DFT results

## TaAu5 (P4/mmm)
PET-OMAD-S (machine-learned potential) results
K_0: 169 GPa

## LaPdGa (P-6m2), In substituting for Ga, 1 in 12
GGA-PBEsol results
substitution energy: 0.36 eV

## Ta2W2SSe7 (P3m1)
MS0 results
density of states within about 0.4 eV of the Fermi energy: 0.350 states/eV per atom

## AgLi2AsTe4 (I-42m)
PET-OMat-S (machine-learned potential) results
average volume per atom: 31.0 A^3/atom

## W3O8 (P2/c), Mo substituting for W (site 1 of 2), 1 in 12
r2SCAN+D3(BJ)-ATM results
density of states within about 0.4 eV of the Fermi energy: 0.170 states/eV per atom
spin polarization around the Fermi energy: 46.76 %
total magnetization of the cell: 1.999 μB
maximum spin magnetic moment on a single atom: 1.564 μB

## BeHgS2 (Pmn21)
r²SCAN results
average volume per atom: 19.4 A^3/atom

## Ca2AgZn4Ge3 (P-4m2), neutral germanium vacancy defect (Vac_{Ge}) (5-fold site), 30-atom cell, from the pure elements
LDA results
remark: doubtful: it includes the strain energy of another functional's geometry
ΔE_f: 1.59 eV

## RuSn2 (100) (I4/mcm), 15.9 Å film
r2SCAN+SOC results
density of states within about 0.2 eV of the Fermi energy: 0.682 states/eV per atom

## Ti3RhCo4Ir4 (P2/m)
r2SCAN+rVV10 results
average volume per atom: 13.2 A^3/atom

## ReSeTe (P-1), two-dimensional structure, 2 layers
r2SCAN+D3(BJ) results
calculated lowest direct band-gap energy E_dir: 1.227 eV

## KH3Cu2P2O8F2 (C2/m), neutral H vacancy (1-fold site), 36-atom cell
LDA results
calculated max. energy gap near E_F: 3.115 eV
calculated highest occupied to lowest unoccupied eigenvalue gap: 0.000 eV

## In3N2P (100) (Imm2), 7.4 Å film
BEEF-vdW results
ionisation energy: 5.35 eV